{"formula": "amorphous mixed oxide of indium, gallium and zinc in the atomic proportions 3:1:1", "case": "13 O atoms (those within 4 Å of the defect) at an O vacancy holding one H (charge -1; as H on metal; the missing O was bonded to 2 In and 2 Zn; nearest metals Zn at 1.9 Å, In at 2.2 Å, In at 2.3 Å, Zn at 2.3 Å and Zn at 3.0 Å)", "xc": "r2SCAN", "remark": "not checked against measurements; a learned potential made the glass; it may ionize in a larger cell; metals trap two of the electrons, and in HSE06 such forms are almost never as stable as charge +1; without the cell's charged background, about 0.2 eV higher per unit of positive charge", "mean O 1s binding energy shift in the initial-state approximation, relative to the same atoms without the defect [eV]": 0.00}
{"formula": "gallium zinc oxide (amorphous, 1 Ga per 2 Zn)", "case": "21 O atoms (those within 4 Å of the defect) at an O vacancy with one H 3.9 Å away (charge -1; as H on metal; the missing O was bonded to 4 Zn; the metals nearest to the vacant site are Zn at 1.6 Å, Zn at 1.8 Å, Zn at 1.9 Å, Zn at 2.1 Å and Zn at 2.9 Å)", "xc": "r2SCAN", "remark": "not checked against measurements; a learned potential made the glass; it may ionize in a larger cell; metals trap two of the electrons, and in HSE06 such forms are almost never as stable as charge +1; without the cell's charged background, about 0.2 eV higher per unit of positive charge", "mean O 1s binding energy shift in the initial-state approximation, relative to the same atoms without the defect [eV]": -0.14}